heavily yttrium-doped InAs (F-43m, 1.1×10²¹ dopant atoms/cm³ on 6.25% of the indium sites), non-SOC calculation, ordered array of charge-neutral dopants, undoped r2SCAN+rVV10 cell parameters
functional: HSE06 on r2SCAN geometries
remark: not checked against measurements
rms electron–defect scattering matrix element of the dopant multiplied by supercell volume Ω, for q = 1.03 Å⁻¹ at 1.19 eV from the conduction band edge: 100 eV Å³

the gas-phase dissociation TeH⁺ → Te⁺ + H
functional: ωB97M-V//ωB97X-D3(BJ)
remark: not checked against measurements
fragmentation energy at 0 K: 2.66 eV